{"formula": "Ti4TaSiGe6", "sg": "P2", "xc": "PBEsol", "remark": "doubtful: the cell and its end members may not have kept one structure", "E_mix (ref. Ti2SiGe3 and Ti2TaGe3, both P2/c) [meV atom⁻¹]": -10.76}